DFT results

MoS2 in the monolayer limit, one impact of a neutral 25 eV N atom, incidence along the surface normal, lateral distance 1.44 Å to one S at the top and 1.89 Å to another S at the top, slab temperature 0 K by RPBE molecular dynamics (remark: not checked against measurements; one trajectory, not a mean) => largest energy transferred to a single slab atom 2.02 eV